{"compound": "gallium(III) arsenide", "system": "arsenic vacancy adjacent to a substitutional nitrogen impurity at the arsenic site, net charge -1 e", "method": "r²SCAN", "remark": "such values missed their lab check; one k-point can split like atoms by about 0.3 eV", "initial-state As 3d BE shift vs. pristine bulk (one atom, 3.1 Å from defect center) [eV]": -0.12, "initial-state As 3d BE shift vs. pristine bulk (one atom, 3.2 Å from defect center) [eV]": -0.18, "As 3d core-electron binding energy shift ΔCEBE referenced to defect-free bulk (initial-state model, mean of 2 atoms at a distance of 3.4 Å from the defect centre) [eV]": -0.33, "initial-state As 3d BE shift vs. pristine bulk (one atom, 4.4 Å from defect center) [eV]": -0.21, "initial-state As 3d BE shift vs. pristine bulk (one atom, 4.5 Å from defect center) [eV]": -0.33, "initial-state As 3d BE shift vs. pristine bulk (one atom, 4.9 Å from defect center) [eV]": -0.23}